When IrOsTa (space group No. 141) is calculated with r²SCAN, with the LDA for the positron, the positron bulk lifetime τ_b is 102 ps.